Simulation summary

TiO2 (space group P42/nmc) | GW (G0W0 from PBE) | calculated electronic band gap 3.8 eV; vs experimental value: TiO2 (phase not stated): band gap 3.0 eV (298 K)
rhombohedral Ta2SiS2 (space group No. 166), -1.5% biaxial strain in (0001), no Poisson relaxation | PBE+D3(BJ) | calculated electronic band gap 0.0 eV
Fe2CoPt (space group Amm2), +3% uniaxial strain along [001], other dimensions held | GGA-PBE | calculated electronic band gap 0.0 eV
orthorhombic ordered Sn0.25Ge0.25Si0.5O2 (space group No. 47), +2.4% [010] uniaxial strain, lateral dimensions fixed | rSCAN | calculated electronic band gap 3.0 eV
tetragonal SnZnO2 (space group No. 129) | rVV10 | calculated electronic band gap 1.3 eV
brucite H2MgO2 (space group P-3m1) | PBE0 | calculated electronic band gap 6.9 eV
Ti2MoN3 (space group P-3m1), at 3 GPa | WC | calculated electronic band gap 0.0 eV
2H-SnS2 (space group P-3m1) | optB88-vdW | calculated electronic band gap 0.8 eV; vs experimental value: band gap 2.28 eV (single crystal, 300 K, indirect, XPS and IPES)
tetragonal Pb3S2Se (space group No. 139), uniaxial [001] strain of +1.5% | HSE06@PBE | calculated electronic band gap 0.8 eV
monoclinic InPS2Te2 (space group No. 5) | HSE06@PBE | calculated electronic band gap 0.9 eV
AlTaO4 (space group P-4m2), on the lattice of ScTaO4 | HSE06 hybrid DFT | calculated electronic band gap 4.0 eV
monoclinic ordered Rb0.5K0.5Au3S2 (space group No. 8) | HSE06@PBE | calculated electronic band gap 2.1 eV
monoclinic V2ZnCdO7 (space group No. 5) | DFT-LDA | calculated electronic band gap 2.3 eV
rhombohedral CoFeSi4 (space group No. 166), under 10 GPa | rev-vdW-DF2 | calculated electronic band gap 0.0 eV
orthorhombic Al2YLaO6 (space group No. 44) | PBE0@PBE | calculated electronic band gap 6.8 eV
monoclinic ordered ZnSe0.5Te0.5 (space group No. 3) | HSE06@PBE | calculated electronic band gap 1.3 eV; vs experimental value: ZnSe0.5Te0.5 (alloy, F-43m): band gap 2.12 eV